First-principles data

Task: estimate the GGA-PBEsol result for La3Se4Br (space group C2/m, monoclinic).
Answer: density 5.518 g/cm³, nearest-neighbor distance averaged over all atoms 2.885 Å, length of lattice vector a 18.71 Å, unit-cell edge length b 4.217 Å, c 14.36 Å and lattice parameter β (conventional cell) 120.3 degrees

Task: estimate the GGA-PBE result for Ta2Zn2O7 (space group C2/m, monoclinic).
Answer: density 6.516 g/cm³, nearest-neighbor distance averaged over all atoms 1.896 Å, length of lattice vector a 6.792 Å, unit-cell edge length b 8.675 Å, c 5.398 Å and lattice parameter β (conventional cell) 104.3 degrees